CaZn2O3 (R3m) | r2SCAN meta-GGA | formation energy per atom: -2.08 eV/atom
monoclinic Hf₂CuO₅ (P2₁/c) | r2SCAN meta-GGA | formation energy per atom: -3.00 eV/atom
Ca2PtGeP4 (P1) | r2SCAN meta-GGA | formation energy per atom: -0.89 eV/atom
Mg4Si (P4/nmm) | r2SCAN meta-GGA | formation energy per atom: -0.10 eV/atom
monoclinic MoGa₂BaS₆ (P2₁) | r2SCAN meta-GGA | formation energy per atom: -1.22 eV/atom
orthorhombic Mo₂CrO₆ (Pnnm) | r2SCAN+U | formation energy per atom: -2.11 eV/atom
triclinic CoCuF₃ (P1̄) | r2SCAN+U | formation energy per atom: -1.93 eV/atom
monoclinic AlGa₂InO₆ (C2/c) | r2SCAN meta-GGA | formation energy per atom: -2.31 eV/atom
monoclinic NbInF₈ (C2/c) | r2SCAN+rVV10 | formation energy per atom: -3.11 eV/atom
rhombohedral Sn₅Ge₄ (R3̄m) | r2SCAN meta-GGA | formation energy per atom: 0.04 eV/atom
orthorhombic Ag₄Ba₂O₃ (Immm) | r2SCAN meta-GGA | formation energy per atom: -1.33 eV/atom
ScAg3Sb2 (P4mm) | r2SCAN+rVV10 | formation energy per atom: -0.29 eV/atom
triclinic CrMn₂SbS₆ (P1) | r2SCAN+rVV10 | formation energy per atom: -0.75 eV/atom
trigonal InZn₃Cu₃ (P3̄m1) | r2SCAN meta-GGA | formation energy per atom: -0.08 eV/atom
monoclinic Re(NH₃)₂O(OH)₂·2H₂O (C2) | r2SCAN+rVV10 | formation energy per atom: -0.85 eV/atom
orthorhombic ZrSc₂Y₂P₃ (Cmcm) | r2SCAN+rVV10 | formation energy per atom: -1.30 eV/atom
cubic ReHgO₃ (Pn3̄) | r2SCAN+rVV10 | formation energy per atom: -1.17 eV/atom
orthorhombic GaCuTi₆ (Pmm2) | r2SCAN meta-GGA | formation energy per atom: -0.12 eV/atom
orthorhombic Al₄IrRe (Cmmm) | r2SCAN meta-GGA | formation energy per atom: -0.65 eV/atom
tetragonal PtCu₄O₅ (P4₂/m) | r2SCAN+U+rVV10 | formation energy per atom: -0.78 eV/atom
tetragonal Ir₂Sc₂B (I4/mmm) | r2SCAN meta-GGA | formation energy per atom: -0.80 eV/atom
orthorhombic Sc₂Ni₂O₅ (Cmc2₁) | r2SCAN+U | formation energy per atom: -2.67 eV/atom
orthorhombic ScMnMg₃N₄ (Pmc2₁) | r2SCAN meta-GGA | formation energy per atom: -1.01 eV/atom
Sb2O2(C2O4) (P-1), no spin | r2SCAN+rVV10 | formation energy per atom: -1.26 eV/atom
trigonal Tl₂Sb₄S (P3̄m1) | r2SCAN+rVV10 | formation energy per atom: -0.15 eV/atom
inverse perovskite SnCa₃O | r2SCAN+rVV10 | formation energy per atom: -1.85 eV/atom
trigonal Au₂SbSe₃ (P3̄m1) | r2SCAN+rVV10 | formation energy per atom: 0.08 eV/atom
monoclinic ScFe₃O₆ (C2/c) | HSE06 hybrid DFT | formation energy per atom: -2.20 eV/atom
rhombohedral MgSb₂SiTe₆ (R3̄) | r2SCAN+rVV10 | formation energy per atom: -0.27 eV/atom
cubic RhBa₃As₃ (F4̄3m) | r2SCAN meta-GGA | formation energy per atom: -0.98 eV/atom
orthorhombic IrBiYO₅ (Pnma) | r2SCAN+rVV10 | formation energy per atom: -1.86 eV/atom
tetragonal Rh₄NbSi₂ (P4₂/mnm) | r2SCAN meta-GGA | formation energy per atom: -0.56 eV/atom